DFT results

Heusler InMgNi<sub>2</sub>, (110) slab, 6.5 Å film by LDA => surface energy γ 1.6 J/m²
CrMo<sub>2</sub>N<sub>4</sub>V (P-6m2), (11-20) slab, 4.1 Å film by PBEsol => surface energy γ 2.9 J/m²
Mg2AuAg (Fm-3m), (110) surface, 9.2 Å film by r2SCAN+SOC (remark: doubtful: it includes the strain energy of another functional's geometry) => surface energy γ 1.0 J/m²
SrMgSi (Pnma), (100) surface, 3.9 Å film by r2SCAN => surface energy γ 1.0 J/m²
CdPb<sub>2</sub>SeTe<sub>2</sub> (P3m1), (11-20) slab, 10.9 Å film by PBEsol => surface energy γ 0.3 J/m²
C<sub>4</sub>NiSc<sub>3</sub> (Immm), (100) slab, 6.8 Å film by MACE-MPA-0 (machine-learned potential) => surface energy γ 1.9 J/m²
Al<sub>4</sub>GaPt (I4<sub>1</sub>/amd), (110) slab, 4.2 Å film by LDA (remark: doubtful: it includes the strain energy of another functional's geometry) => surface energy γ 1.4 J/m²
AgInSr (P-62m), (10-10) slab, 6.7 Å film by HSE06 (remark: doubtful: it includes the strain energy of another functional's geometry) => surface energy γ 0.7 J/m²
CGa<sub>2</sub>Mn<sub>2</sub>Sc<sub>2</sub> (C2/m), (100) slab, 13.0 Å film by HSE06 (remark: doubtful: it includes the strain energy of another functional's geometry) => surface energy γ -1.2 J/m²
BaBi<sub>2</sub>Mg<sub>2</sub> (I4/mmm), (101) slab, 17.6 Å film by HSE06 => surface energy γ 0.5 J/m²
BaCaF<sub>2</sub> (R-3m), (10-10) slab, 7.5 Å film by PBEsol+D3 (remark: doubtful: it includes the strain energy of another functional's geometry) => surface energy γ 0.6 J/m²
Ba<sub>4</sub>CuPdZn<sub>2</sub> (P-6m2), (11-20) slab, 11.2 Å film by PET-OMat-S (machine-learned potential) => surface energy γ 0.4 J/m²